{"compound": "gas-phase reaction Ru(dmbd)(CO)2 + C6H5OH → RuH(OC6H5)(dmbd)(CO)2", "system": "second reactant: a molecular model of a phenolic hydroxyl; surface modeled: an oxidised carbon mask, or a resist; dmbd: 2,3-dimethylbutadiene", "method": "transition-state theory with Eckart tunneling on r2SCAN-D4//ωB97X-D3(BJ)", "remark": "not checked against measurements; part of the path wasn't followed, so the barrier may be higher", "log10 rate constant (cm3 molecule-1 s-1, 100 °C, high-P limit)": -24.6, "log10 rate constant (cm3 molecule-1 s-1, 200 °C, high-P limit)": -22.9, "log10 rate constant (cm3 molecule-1 s-1, 300 °C, high-P limit)": -21.7, "log10 rate constant (cm3 molecule-1 s-1, 400 °C, high-P limit)": -20.9}
{"compound": "rutile SnO2", "space_group": "P42/mnm, no. 136", "system": "In–Nb defect pair (In(Sn)–Nb(Sn)), charge 0, atom: In with 6 O at 2.10 to 2.25 Å, part of the defect", "method": "PBEsol ΔSCF on r2SCAN geometries", "remark": "such values missed their lab check, which had only other elements", "In 3d core-level binding energy shift relative to substitutional In on the Sn site in charge state -1 [eV]": 0.74}
{"compound": "OH-terminated amorphous SiO2 (4.1 OH nm⁻²)", "system": "reaction [C5H13O2Si]* + Ru(chd)(CO)3 → [C5H13O2Si]Ru(chd)(CO)2* + CO (Ru(chd)(CO)3 = tricarbonyl(1,3-cyclohexadiene)ruthenium) at a full inhibitor layer of trimethoxy(propyl)silane (bound by Si(nPr)(OMe)3 + H* → SiC5H13O2* + CH4O; 2.8 per nm²), less one molecule per cell,, 1.45 nm² periodic slab model", "method": "optB88-vdW//r2SCAN+rVV10", "remark": "not checked against measurements; an unconfirmed saddle; one patch of a glass that a learned potential made; the slab has a lower form", "transition-state level, with the zero of energy at the separated reactants [eV]": 0.89, "reaction barrier from the adsorbed state [eV]": 1.87}
{"compound": "H at an interstitial site in amorphous In-Ga-Zn oxide (In:Ga:Zn = 3:2:1 at. ratio)", "system": "average over sites", "method": "DFT-HSE06", "remark": "a learned potential made the glass; not checked against measurements; in r2SCAN it would probably ionise first at some sites", "lowest Em for one H jump from metal to metal, charge -1 [eV]": 0.78}
{"compound": "bare Cu(111) slab", "system": "reaction Ta(NMe2)5 → C10H29N5Ta* + H* (by C-H scission; Ta(NMe2)5 = pentakis(dimethylamido)tantalum) at a full inhibitor layer of acetic acid (bound by AcOH → C2H3O2* + ½ H2; 6.7 per nm²), 1.48 nm² periodic slab model", "method": "rev-vdW-DF2//r2SCAN+rVV10", "remark": "not checked against measurements; a product has no bond to the surface, and might desorb; the inhibitors move aside, over an unknown barrier", "reaction energy to the adsorbed products, relative to the separated reactants [eV]": 1.40}
{"compound": "amorphous In-Zn mixed oxide with a molar In-to-Zn ratio of 1:1", "system": "O atom (bonded to 2 In and 2 Zn at 1.94 to 2.24 Å), no defects, quench #1", "method": "DFT-r2SCAN", "remark": "such values missed their lab check; a learned potential made the glass", "¹⁷O quadrupolar coupling constant C_Q [MHz]": 1.80, "EFG asymmetry parameter η": 0.61}
{"compound": "ZnInGaO4", "space_group": "R3m, no. 160", "system": "substitutional Sb on the In site, ordered cell, defect charge +2, defect density 1e20 cm⁻³, scattering by free carriers not included", "method": "r2SCAN + T-matrix and Boltzmann transport", "remark": "this method missed its lab check on dopants that give free carriers; the defect's scattering is probably a little low; the real, disordered material conducts heat much less well", "mean defect scattering rate of 0.5 THz phonons [ns⁻¹]": 0.011, "mean defect scattering rate of 1 THz phonons [ns⁻¹]": 0.15, "mean defect scattering rate of 1.5 THz phonons [ns⁻¹]": 0.68, "mean defect scattering rate of 2 THz phonons [ns⁻¹]": 2.5, "mean defect scattering rate of 3 THz phonons [ns⁻¹]": 48, "mean defect scattering rate of 4 THz phonons [ns⁻¹]": 67}
{"compound": "dissociation of adsorbed AlH2I into adsorbed AlHI and H on the Al/Rh-terminated RhAl(110) surface", "method": "r2SCAN+rVV10//rev-vdW-DF2", "remark": "the same calculation in rev-vdW-DF2 missed its lab check; a bond is so stretched that an adsorbate may be little more than its pieces", "activation barrier relative to the adsorbed reactant [eV]": 0.01}
{"compound": "gaseous CrBr4", "system": "name: chromium tetrabromide", "method": "ωB97M-V//ωB97X-D3(BJ)", "GS spin multiplicity": 3}
{"compound": "Hf3Ni7", "space_group": "P-1", "system": "r2SCAN structure, axes a < b < c", "method": "r2SCAN + Boltzmann transport with a constant mean free path", "remark": "not checked against measurements", "relative resistivity change in a transverse magnetic field (orbital effect, averaged over three axes, B times mean free path of 100 T nm) [%]": 3.4, "relative resistivity change in a transverse magnetic field (orbital effect, averaged over three axes, B times mean free path of 1000 T nm) [%]": 77, "orbital Δρ∥/ρ0 averaged over three axes at Bℓ = 100 T·nm [%]": 2.0, "orbital Δρ∥/ρ0 averaged over three axes at Bℓ = 1000 T·nm [%]": 37}
{"compound": "isolated slab with 8 metal-atom layers built from bulk ferroelectric Pca21 ZrO2 in the (111) orientation", "system": "c-axis polarization, 46 Å² cell, 4 H2O added to each surface, 1 H⁺ relocated from the positively poled to the negatively poled surface", "method": "r2SCAN+rVV10", "remark": "not checked against measurements", "effective coordination number in cation layer 7, counted from the positively polarized surface": 6.7, "effective coordination number in cation layer 8, counted from the positively polarized surface": 6.7}
{"compound": "pseudomorphic Pd on Mo(110)", "method": "r2SCAN+rVV10", "remark": "this method missed its lab check on wetting; this method wrongly makes the bulk metal magnetic", "formation energy per atom of monolayer 1 relative to the unstrained bulk metal (negative = wetting) [eV]": -0.75, "film growth energy per atom for monolayer 2, referenced to the relaxed bulk metal [eV]": 0.05, "film growth energy per atom for monolayer 3, referenced to the relaxed bulk metal [eV]": 0.15, "first-monolayer wetting energy per unit area relative to the bulk metal (negative = wetting) [J/m2]": -1.72}